Simulation summary

crystal & symmetry & case & theory & result \\
\hline
LaNiO2 & P4/mmm & Ag substituting for Ni, 1 in 8 & DFT (r2SCAN) & length of lattice vector a 3.974 angstrom; unit-cell edge length c 3.389 angstrom; average bond length at the dopant site (4 nearest neighbors) 2.302 angstrom; change in average atomic volume 1.819 % \\
Bi$_{5}$SbSe$_{2}$Te$_{7}$ & Cm & freestanding sheet, 1 layer & rVV10 & cleavage energy E$_{cl}$ 0.42 J/m2 \\
Fe$_{2}$AlSi & P4/mmm & - & DFT (LDA) & D(E) averaged from about 0.2 eV below to about 0.2 eV above E$_{F}$ 0.867 states/eV per atom; average Fermi velocity 2.859 10⁵ m/s \\
Ca$_{4}$LaSe$_{5}$ & - & film with its surfaces parallel to the (001) planes, about 15 Å thick ({100} on the underlying cubic axes), with Sr for the outermost Ca & hybrid DFT (HSE06) & work function 1.99 eV \\
CaIn$_{2}$Bi & P4/mmm & neutral In on the Ca site, 32-atom cell, from the pure elements & MACE-MPA-0 (machine-learned potential) & formation energy 1.85 eV \\
BaLaCo2O5 & P4/mmm & - & HSE03 & magnetic moment per atom 0.77 μB per atom \\
TiCo$_{2}$NiSi$_{2}$(0 1 0) surface & P2$_{1}$/m & 3.6 Å film & hybrid DFT (HSE06) & calculated band-gap energy 0.00 eV \\
Rb$_{2}$AgAuH$_{6}$(1 0 0) surface & I4/mmm & 5.8 Å film & MS-PBEl & ionization energy 4.86 eV \\